At the r2SCAN+rVV10 level, O-deficient, Sb-doped monoclinic Hf0.5Zr0.5O2 (P21/c), 12.5% of cation sites holding Sb and 3.12% of O sites empty for charge neutrality (stress-free, one quasi-random Hf14Zr14Sb4O62 cell) shows an effective coordination number of Sb of 4.2, a mean bond distance of Sb to its bonded neighbours of 2.098 Å, an effective coordination number of Hf of 6.4, a mean bond distance of Hf to its bonded neighbours of 2.116 Å, an effective coordination number of Zr of 6.5 and a mean bond distance of Zr to its bonded neighbours of 2.136 Å.